Simulation summary

## InN (P6$_{3}$mc), glide on (10$\bar{1}$0) with slip vector 1/3[$\bar{1}$2$\bar{1}$0], slip plane between atomic planes 2.05 Å apart, n = 10×10²⁰ cm⁻³
HSE06 on r2SCAN geometries results
remark: not checked against measurements; the cell has little or no gap
unstable stacking fault energy (relaxed only along the normal): 1601 mJ/m²

## dissociation of adsorbed SiF$_{3}$I into adsorbed SiF$_{3}$ and I on the Ni/Si-terminated NiSi(111) surface
r2SCAN+rVV10//rev-vdW-DF2 results
remark: the same calculation in rev-vdW-DF2 missed its lab check
activation barrier from the adsorbed reactant: 0.36 eV
energy of the transition state relative to the gas-phase reactant: -0.08 eV

## amorphous Si3N4 with 4.3 NH2 and 4.3 NH per nm², carrying the product of N-H* + Mo(NtBu)2(NMe2)2 → N-Mo(NtBu)2(NMe2)* + HNMe2, reaction Mo(NtBu)2(NMe2)* + H2 → MoH(NtBu)2* + HNMe2, 2.33 nm² supercell, gas pressure 10 Pa
transition-state theory on r2SCAN+rVV10 results
remark: not checked against measurements; its edge-sharing tetrahedra may be unusually reactive; one patch of a glass that a learned potential made; the reference surface relaxed to a lower form; the slab has a lower form
log10 of the reverse rate constant in s⁻¹ (250 °C): 4.8
log10 of the reaction probability per collision (250 °C): -15.4

## scission of chemisorbed SiF$_{2}$I into adsorbed SiFI and adsorbed F on CsCl-type RuSi(110) with Ru/Si termination
r2SCAN+rVV10//rev-vdW-DF2 results
remark: the same calculation in rev-vdW-DF2 missed its lab check
activation barrier from the adsorbed reactant: 1.41 eV

## the reaction AlH(CH3)2Cl* + RhCl2* → Al(CH3)2Cl* + RhHCl2* on Al/Rh-terminated RhAl(110)
harmonic transition-state theory on r2SCAN+rVV10//rev-vdW-DF2 results
remark: the same calculation in rev-vdW-DF2 missed its lab check on barriers; close to its periodic image, so may depend on the cell's size; only an estimate, as no saddle converged; further bonds break past the saddle
log10 of the backward rate constant in s⁻¹ (300 °C, per site at unit coverages): 9.2

## the gas-phase dissociation GeH2I2 → GeH2I + I
r2SCAN-D4//ωB97X-D3(BJ) results
remark: not checked against measurements
bond dissociation energy at 0 K: 2.65 eV

## amorphous Al2O3 with 7.2 OH per nm², reaction [C4H9O3P]H* + HfCl4 → [C4H9O3P]HfCl3* + HCl at a full inhibitor layer of butylphosphonic acid (bound by BuPO3H2 + OH* → PC4H10O3* + H2O; 5.4 per nm²), less one molecule per cell,, 1.11 nm² cell
ωB97M-V//r2SCAN+rVV10 results
remark: not checked against measurements; a chelated product may be lower; one patch of a glass that a learned potential made; the reference layer relaxed to a lower form; the slab has a lower form
reaction energy (from the separated reactants to the adsorbed products): -0.43 eV
reaction energy (from the separated reactants to the separated products): -0.28 eV

## the asymmetric 52.2° grain boundary (3 -4 0)/(2 -11 10) (Σ75) in L12 Al3Sc
DFT (r2SCAN) results
radius of the largest interstitial hole, to the nearest nucleus: 2.35 Å